{"formula": "Sc2Co3Ir", "sg": "#166", "xc": "r²SCAN", "reflectance (450 nm) [%]": 59, "reflectance (550 nm) [%]": 58, "reflectance (633 nm) [%]": 59, "reflectance (650 nm) [%]": 59}
{"formula": "CuIn3P2Te2", "sg": "#115", "xc": "HSE", "computed band gap [eV]": 0.81}
{"formula": "CsRb2Ca2F7", "sg": "#139", "xc": "r²SCAN", "nearest neighbours (Ca–F) [Å]": 2.22, "nearest neighbours (Rb–F) [Å]": 2.72, "nearest neighbours (Cs–F) [Å]": 3.16}
{"formula": "SrFeHf2N4", "sg": "#63", "xc": "HSE", "computed least direct gap [eV]": 0.50}
{"formula": "Ti6ZnBi", "sg": "#187", "xc": "r²SCAN", "computed band gap [eV]": 0.00}
{"formula": "YCu2B2C", "sg": "I4/mmm", "xc": "r²SCAN", "electrons per atom (filled shells, C 2p)": 3.3, "band centre from the Fermi level (filled shells, C 2p) [eV]": -5.32}
{"formula": "ScAgZn4", "sg": "#216", "xc": "r²SCAN", "permittivity at 633 nm (ε1)": -17, "permittivity at 633 nm (ε2)": 20}
{"formula": "Ba2PdAs3", "sg": "Fmmm", "xc": "r²SCAN+rVV10", "nearest neighbours (As–As) [Å]": 2.44, "nearest neighbours (Pd–As) [Å]": 2.44, "nearest neighbours (Ba–As) [Å]": 3.25}